We ran PBE0-D3(BJ) on the gas-phase reaction SiH3(OAc) → SiH3 + OAc (remark: not checked against measurements) and found that its bond dissociation enthalpy, ΔH_298 is 446.7 kJ mol⁻¹ and its reaction entropy at a temperature of 298 K and a pressure of 1 bar is 173 J/(mol K).

We ran r2SCAN+rVV10//rev-vdW-DF2 on SiF3CH3 adsorbed on Ru/Si-terminated CsCl-type RuSi(110) (remark: the same calculation in rev-vdW-DF2 missed its lab check) and found that its chemisorption or physisorption energy (negative if bound) is -0.35 eV and its formation energy referenced to gas-phase CH₄, SiH₄, HF and H₂ is -4.47 eV.

When charge-compensated Ga-doped tetragonal Hf₀.₅Zr₀.₅O₂ (P42/nmc) with Ga on 12.5% of cation sites and vacancies on 3.12% of O sites (clamped to the polar phase's (111) plane at 0% biaxial strain, in its own lowest orientation, one quasi-random Hf14Zr14Ga4O62 cell) is calculated with r2SCAN+rVV10 (remark: this method missed its lab check; the tetragonal cell is distorted, and is tetragonal only on average; linear only in small fields), the one third of the trace of the static dielectric tensor at fixed strain is 29.8, the static ε^S33 in the film frame, fourfold axis at ~55° to the film normal is 34.6, the smallest principal value of εr^S (static) is 23.3, the intermediate principal clamped static permittivity ε^S is 29.2 and the largest principal static dielectric constant at fixed strain is 36.7.

We ran r2SCAN on B segregated at the Σ5 (310)[001] symmetric tilt grain boundary in bcc Mo (one solute atom per 0.78 nm²) (remark: this method missed its lab check) and found that its minimum segregation energy over all sites, relative to an interstitial site in bulk Mo (negative if bound) is -3.37 eV.

We ran transition-state theory with Eckart tunneling on PW6B95-D3(BJ)//ωB97X-D3(BJ) on the gas-phase protolysis Rh(CH2CHCH2)3 + H2O2 → Rh(CH2CHCH2)2(OOH) + CH3CHCH2 (remark: the same calculation in ωB97M-V missed its lab check on rates) and found that its log10 rate constant (cm3 molecule-1 s-1, 100 °C, high-P limit) is -20.9, its log10 rate constant (cm3 molecule-1 s-1, 200 °C, high-P limit) is -19.7, its log10 rate constant (cm3 molecule-1 s-1, 300 °C, high-P limit) is -18.8 and its log10 rate constant (cm3 molecule-1 s-1, 400 °C, high-P limit) is -18.2.

We ran PBE0-D3(BJ) on gaseous SbMe2I and found that its dipole moment μ is 2.79 D, its highest occupied molecular orbital (HOMO) energy is -6.79 eV, its calculated energy difference between the LUMO and the HOMO is 5.17 eV, its E_ZPE is 191.9 kJ mol⁻¹, its standard molar entropy at 298 K is 377 J/(mol K) and its harmonic wavenumber of the strongest infrared band is 526 cm-1.

When an In atom (neighbours O at 2.10, 2.14, 2.18, 2.19 and 2.28 Å; nearest metal Ga at 2.97 Å; 5.08 Å from the defect) at an O vacancy (charge +1; the missing O was bonded to 1 In and 2 Ga; nearest metals In at 1.6 Å, Ga at 2.6 Å, Ga at 3.1 Å, Zn at 3.3 Å and Ga at 3.4 Å) in amorphous In-Ga-Zn oxide (In:Ga:Zn = 1:4:1) is calculated with r2SCAN (remark: not checked against measurements; a learned potential made the glass; this method's Ga and In couplings were 30 to 70% too small in two measured radicals; the isotropic part lacks core polarization; this form is never the stable one in HSE06), the isotropic ¹¹⁵In HFCC is 64.5 MHz, the smallest-magnitude principal value of the ¹¹⁵In hyperfine tensor is 64.1 MHz, the intermediate-magnitude principal value of the ¹¹⁵In hyperfine tensor is 64.4 MHz and the strongest principal hyperfine coupling to the indium-115 nucleus is 65.0 MHz.

We ran r2SCAN on an In atom (bonded to 6 O; 3.66 Å from the defect) at an O vacancy (charge +2; the missing O was bonded to 3 In; nearest metals In at 2.5 Å, In at 2.7 Å, In at 2.8 Å, In at 2.9 Å and In at 3.6 Å) in amorphous In2O3 (remark: such values missed their lab check, which had only other elements; a learned potential made the glass) and found that its ¹¹⁵In quadrupolar coupling constant C_Q is 129 MHz and its EFG asymmetry parameter η is 0.66.

When wurtzite ZnO with Li on 8.33% of the cation sites and B on 8.33% of the cation sites (stress-free, one quasi-random Zn40Li4B4O48 cell) is calculated with r2SCAN+rVV10, the average Born effective charge of O perpendicular to the c axis is -1.97 e and the mean Z*zz of O (z ∥ c) is -2.08 e.

We ran r2SCAN ΔSCF on Ge at the Zr position adjacent to an O interstitial in monoclinic ZrO₂ [P2₁/c, monoclinic] (charge -2, on the O site with 3 Zr at 2.05 to 2.16 Å, atom: Ge with 4 O at 1.80 to 1.84 Å, part of the defect) (remark: such values missed their lab check) and found that its Ge 2p XPS chemical shift vs. Ge on the Zr site (q = 0) is 0.01 eV, its initial-state component of the Ge 2p XPS chemical shift, referenced to germanium substituting for zirconium in the 0 charge state is -0.03 eV and its final-state relaxation contribution to the Ge 2p BE shift (reference: Ge on the Zr sublattice at charge 0) is 0.04 eV.

We ran r2SCAN on an In atom (bonded to 5 O at 2.06 to 2.27 Å) in non-crystalline In–Ga–Zn oxide with [In]:[Ga]:[Zn] = 2:1:3 (defect-free, quenched sample 1) (remark: such values missed their lab check, which had only other elements; a learned potential made the glass) and found that its ¹¹⁵In quadrupolar coupling constant C_Q is -232 MHz and its EFG asymmetry parameter η is 0.57.

When SiClF* → SiF* + Cl* on Ni/Si-terminated NiSi(111) is calculated with rev-vdW-DF2 (remark: not checked against measurements), the ΔE of reaction with adsorbates at infinite separation is -0.73 eV.

When HfAs₂ [Pnma, orthorhombic] (r2SCAN structure, axes b < a < c) is calculated with HSE06, the mean Fermi velocity vF is 5.59 ×10⁵ m/s.

When the gas-phase reaction V(NEtMe)4 → V(NEtMe)3 + NEtMe is calculated with ωB97M(2)//PBE0-D3(BJ) (remark: not checked against measurements), the bond dissociation enthalpy, ΔH_298 is 306.8 kJ mol⁻¹.

When N on O's site in amorphous In-Ga-Zn oxide (In:Ga:Zn = 2:3:1) (at an O site originally bonded to Ga at 1.84 Å, Ga at 1.87 Å, In at 2.07 Å, Fermi level at the conduction band minimum, against ½N2 and ½O2) is calculated with DD-PBE0 (remark: a learned potential made the glass; not checked against measurements, and a related check on crystals missed; one site in one model), the formation energy in charge state +1 is 6.73 eV and the formation energy in charge state -1 is 3.09 eV.

When Cu₄MgY [F4̄3m, cubic] (r2SCAN structure) is calculated with r2SCAN, the ρλ at constant λ is 13.2 ×10⁻¹⁶ Ω m².

We ran HSE06 ΔSCF on r2SCAN+rVV10 geometries on a Br atom (in Br3Ti; bonded to Ti) of reacted TiBr4 (split into Br3Ti (on Si) and Br (on Si)) on adsorbate-free Si(100) with buckled Si-Si dimers in a p(2×2) arrangement (coverage 0.85 per nm²) (remark: its lab check passed, but had no case like this; other products may be lower; less sure, as electrons probably drifted into a level that the hole pulls down) and found that its Br 3d5/2 binding energy (referenced to the vacuum level of the adsorbate-free surface, calibrated to one measured line) is 74.04 eV.

When polar o-Hf₀.₅Zr₀.₅O₂ with 6.25% of the cations replaced by Sr and 3.12% of the O sites left vacant as compensation ((001) film at -2% biaxial strain, one quasi-random Hf15Zr15Sr2O62 cell) is calculated with r2SCAN+rVV10, the ⟨Z*⟩ of Sr is 2.66 e, the ⟨Z*⟩ of Hf is 5.19 e, the ⟨Z*⟩ of Zr is 5.27 e and the ⟨Z*⟩ of O is -2.62 e.

When the gas-phase ion-pair formation e⁻ + Ru(dmbd)(CO)3 → Ru(CO)3⁻ + dmbd⁺ + e⁻ (dmbd: 2,3-dimethylbutadiene) is calculated with ωB97M-V//ωB97X-D3(BJ) (remark: not checked against measurements), the thermochemical threshold at 0 K is 9.67 eV.

When the Ga–Ta pair (neutral atoms, isolated) (lowest electronic state found, relative to the separate atoms) is calculated with scalar-relativistic MP2 (remark: not checked against measurements), the pair interaction energy at an interatomic distance of 0.9 Å is 268.1 eV.

We ran ωB97X-D3(BJ) on gaseous Bi(vinyl)⁺ (doublet, cation of: vinylbismuth) and found that its zero-point energy correction is 1.122 eV, its ω_min (harmonic) is 239 cm-1 and its highest harmonic frequency ω_max is 3237 cm-1.

When Mg at the Si position in beta-Si₃N₄ (charge 0, Cs symmetry, local vibrational mode: the highest of 6, mostly of atoms other than the defect's Mg) is calculated with r2SCAN (remark: may lie within the host's longitudinal optical band), the mode kinetic energy fraction on N at 1.92 Å from the defect Mg atom (higher value of 2 such neighbors) is 0.46, the fraction of the mode's kinetic energy on an N atom 1.92 Å from the defect's Mg (smaller fraction of 2 such atoms) is 0.31, the largest single-atom fractional contribution to the kinetic energy of the mode among 4 nearby silicon atoms is 0.05, the fraction of the mode's kinetic energy on a nearby Si atom (2nd largest contribution among 4 such atoms) is 0.05, the modal KE fraction (nearby Si, 3rd highest value of 4) is 0.04 and the modal KE fraction (nearby Si, 4th highest value of 4) is 0.03.

When a Ga atom (neighbours O at 1.90, 1.91, 1.99, 2.00 and 2.07 Å; nearest metal Ga at 3.05 Å; 4.89 Å from the defect) at an O vacancy (charge +1; the missing O was bonded to 3 Ga; nearest metals Ga at 1.2 Å, Ga at 1.8 Å, Ga at 3.3 Å, Ga at 3.6 Å and Ga at 3.6 Å) in In-Ga-O in the amorphous phase (In:Ga at. ratio 1:5) is calculated with HSE06 on r2SCAN geometries (remark: not checked against measurements; a learned potential made the glass; this method's Ga and In couplings were 30 to 70% too small in two measured radicals; the isotropic part lacks core polarization; this form is never the stable one in HSE06), the Fermi contact term of the ⁶⁹Ga nucleus is 84.0 MHz, the ⁶⁹Ga principal hyperfine coupling (smallest in magnitude) is 82.0 MHz, the ⁶⁹Ga hyperfine principal value (intermediate in magnitude) is 82.0 MHz and the largest-magnitude principal component of the gallium-69 hyperfine interaction is 88.0 MHz.

When face-centred cubic iridium (110) surface carrying one fluorine adatom per surface cell (125 Å² surface cell) is calculated with LAK + Boltzmann transport (remark: the same calculation in r2SCAN missed its lab check), the surface diffuseness 1 − p (0 = fully specular) is 0.553, the current-direction-averaged slope of film resistivity versus inverse thickness per surface, thick-film limit is 3.92 μΩ cm nm, the Δρ·d per surface, thick-film limit, I ∥ [11̄0] is 2.81 μΩ cm nm, the Δρ·d per surface, thick-film limit, I ∥ [001] is 5.02 μΩ cm nm, the diffuse electron scattering cross section per defect is 8.7 Å² and the excess ρ·t over the clean surface for a normalized defect density of 1 nm⁻² is 0.61 μΩ cm nm.